| crystal | case | functional | binding energy of occupied level 7 (counted from the highest, with levels of like energy grouped) [eV] | binding energy of occupied level 8 (counted from the highest, with levels of like energy grouped) [eV] | binding energy of occupied level 9 (counted from the highest, with levels of like energy grouped) [eV] | binding energy of occupied level 10 (counted from the highest, with levels of like energy grouped) [eV] | binding energy of occupied level 11 (counted from the highest, with levels of like energy grouped) [eV] | binding energy of occupied level 12 (counted from the highest, with levels of like energy grouped) [eV] |
|---|---|---|---|---|---|---|---|---|
| gaseous GeCl2(PMe3) | name: dichloro(trimethylphosphine)germanium | G0W0@ωB97X-D3(BJ)//ωB97X-D3(BJ) | 12.1 | 13.0 | 14.6 | 15.1 | 15.6 | 15.8 |